{"compound": "1T-Nb2CS2", "space_group": "P-3m1", "system": "at 1 GPa", "method": "LDA", "DOS within ~0.2 eV of E_F [states/eV per atom]": 0.261}
{"compound": "UAgP2", "space_group": "I4/mmm", "method": "LDA", "DOS within ~0.2 eV of E_F [states/eV per atom]": 1.556, "spin polarisation of the electronic states near the Fermi level [%]": 42.96, "maximum local spin moment [μB]": 0.892}
{"compound": "SnTe2", "space_group": "Pnnm", "method": "v2-sregTM", "DOS within ~0.2 eV of E_F [states/eV per atom]": 0.331}
{"compound": "RuSiO4", "space_group": "Cmmm", "method": "LDA (VWN)", "DOS within ~0.2 eV of E_F [states/eV per atom]": 0.396}
{"compound": "Au2NiSn", "space_group": "R3m", "system": "+1.8% shear strain between [1-100] and [0001]", "method": "r2SCAN", "DOS within ~0.2 eV of E_F [states/eV per atom]": 0.521, "mean Fermi velocity ⟨v_F⟩ [10⁵ m/s]": 6.497, "strain energy E_s [meV atom⁻¹]": 0.235, "shear stress component [GPa]": 0.239}
{"compound": "A15 Mo3Pt", "space_group": "Pm-3n", "system": "+1% biaxial strain in the (001) plane", "method": "r2SCAN", "DOS within ~0.2 eV of E_F [states/eV per atom]": 1.044, "strain energy E_s [meV atom⁻¹]": 4.971, "direction-averaged in-plane stress σ_ip (positive for tension) [GPa]": 5.323}
{"compound": "SrAg4Ge3", "space_group": "P4/mmm", "method": "r2SCAN", "DOS within ~0.2 eV of E_F [states/eV per atom]": 0.350}
{"compound": "fluorite-type PtSn2", "space_group": "Fm-3m", "method": "optB88-vdW", "DOS within ~0.2 eV of E_F [states/eV per atom]": 0.374, "mean Fermi velocity ⟨v_F⟩ [10⁵ m/s]": 8.851}
{"compound": "W3Au", "space_group": "Pm-3n", "system": "+0.8% uniaxial strain along [111]", "method": "HISS", "remark": "doubtful", "DOS within ~0.2 eV of E_F [states/eV per atom]": 0.583}
{"compound": "Sr2Au6Sn", "space_group": "Fm-3m", "method": "r2SCAN", "DOS within ~0.2 eV of E_F [states/eV per atom]": 0.348}
{"compound": "ZrSeTe", "space_group": "C2/m", "system": "+0.8% [010] uniaxial strain", "method": "rev-vdW-DF2", "DOS within ~0.2 eV of E_F [states/eV per atom]": 0.172, "strain energy E_s [meV atom⁻¹]": 0.347, "uniaxial normal stress (compression negative) [GPa]": 0.587}
{"compound": "FeNi5", "space_group": "P-62m", "method": "PBEsol+SOC", "DOS within ~0.2 eV of E_F [states/eV per atom]": 1.059, "maximum local spin moment [μB]": 2.701, "maximum absolute local orbital moment [μB]": 0.046}
{"compound": "Pt4CoAl5", "space_group": "P4/mmm", "method": "BLYP", "DOS within ~0.2 eV of E_F [states/eV per atom]": 0.369, "spin polarisation of the electronic states near the Fermi level [%]": 1.17, "maximum local spin moment [μB]": 0.691}
{"compound": "InB3NP3", "space_group": "Pm", "system": "at 12 GPa", "method": "GFN1-xTB (tight binding)", "DOS within ~0.2 eV of E_F [states/eV per atom]": 0.177}
{"compound": "In2Ga2AsSb3", "space_group": "R-3m", "system": "-2.25% [0001] uniaxial strain, lateral dimensions fixed", "method": "PBEsol", "remark": "doubtful", "DOS within ~0.2 eV of E_F [states/eV per atom]": 0.570}
{"compound": "Cu2AuSn4", "space_group": "R-3m", "system": "at 2.5 GPa", "method": "PBEsol", "DOS within ~0.2 eV of E_F [states/eV per atom]": 0.385}